Calculated properties

| formula | space group | case | theory | result | observed |
|---|---|---|---|---|---|
| YSc<sub>2</sub>In<sub>3</sub>N<sub>6</sub> | P4mm | ordered, space group P4mm, 0% unlike pairs | PET-OMAD-S (machine-learned potential) | energy relative to the P4mm ordering with 40% unlike pairs -9.116 meV per atom | - |
| YTaBr<sub>2</sub>Cl<sub>6</sub> | P1 | ε_[001] = +0.5%, uniaxial | PBE+D3(BJ) | volume 29 Å^3/atom | - |
| SnGeSi<sub>14</sub> | P-42m | - | HSE06@PBE | calculated energy band gap 0.9 eV | - |
| CaH4MgO4 | - | sheet, on the lattice of CaH4CdO4 | r²SCAN | E<sub>vac</sub> − E<sub>CBM</sub> 0.9 eV | - |
| antimony sulfide | Pnma | ε_[010] = +1.5%, uniaxial | PBE+D3(BJ) | largest S–ligand distance in the first coordination shell 2.678 Å; average Poisson strain -0.513 % | - |
| GaAl<sub>5</sub>Sb<sub>6</sub> | P3m1 | - | HSE06@PBE | calculated energy band gap 1.3 eV | - |
| Ga2InAsSb2 | I-4m2 | - | GGA-PBEsol | volume 23 Å^3/atom | - |
| indium nitride | - | -0.75% equibiaxial strain in (10-10) | mBJ | calculated energy band gap 0.9 eV | unstrained InN (P63mc): band gap 0.68 eV (300 K, direct) |